MACE-MPA-0 (machine-learned potential) predicts that LaN₃Zr₂ (I4/mmm) has a Voigt–Reuss–Hill shear modulus of 96.00 GPa, a VRH Young's modulus of 243.5 GPa, an elastic modulus C11 of 307.6 GPa, an elastic modulus C12 of 127.1 GPa, an elastic modulus C13 of 103.8 GPa and an elastic modulus C33 of 293.9 GPa.